Computed values

formula & symmetry & theory & DOS at EF [per eV per atom] \\
\hline
yttrium ruthenium silicide Y5Ru4Si14 & P21/c, no. 14 & r²SCAN & 0.33 \\
Mn2FeGeN & P4/mmm, no. 123 & r²SCAN & 0.34 \\
scandium hafnium nitride Sc2Hf3N4 & P-3m1, no. 164 & r²SCAN & 0.34 \\
Sc2Ni & C2/m & r²SCAN & 0.73 \\
YRuAl11 & C2/m & r²SCAN & 0.37 \\
intermetallic LaRh & Pnma, no. 62 & r²SCAN & 0.34 \\
intermetallic YPt3Ga2 & P63/mmc, no. 194 & r²SCAN & 0.33 \\
gold indium germanide Au8InGe2 & C2/m, no. 12 & r²SCAN & 0.28 \\